Calculated properties

| crystal | space group | theory | average distance from P to its 7 nearest neighbors [Å] |
|---|---|---|---|
| BaCa8As2P4 | P1, no. 1 | GGA-PBEsol | 3.008 |